According to r2SCAN shifted to the HSE06 gap, Cu2HfTe2Se (space group C2/m) has a theoretical optical absorption onset relative to E<sub>g</sub> of 0.34 eV, an absorption threshold for vertical transitions at α = 10 μm⁻¹ of 1.69 eV, a direct absorption coefficient at 589 nm of 22 per μm and a theoretical maximum power conversion efficiency of a 0.5 μm thick solar cell from direct absorption of 13.6 %.

According to r2SCAN+rVV10 shifted to the HSE06 gap, SbTeI (space group C2/m, No. 12) has a theoretical optical absorption onset relative to E<sub>g</sub> of 0.47 eV, an absorption threshold for vertical transitions at α = 10 μm⁻¹ of 2.06 eV, a direct absorption coefficient at 589 nm of 12 per μm and a theoretical maximum power conversion efficiency of a 0.5 μm thick solar cell from direct absorption of 19.0 %.